First-principles data

V_N–2H complex near the interface of SiO₂ on the polar GaN faces, 1.3 Å into the GaN from interface 1, the Ga face, (0001), of GaN against SiO2 by HSE06 (remark: one site in one model; the defect moves or rebonds away from this site; includes a wider rearrangement of the stack; an unsure charge correction; its depth differs with its charge; not checked against measurements) → binding energy (positive if bound) relative to 2 separate atoms of interstitial H 4.8 Å into the GaN (Fermi level at mid-gap of GaN) 1.74 eV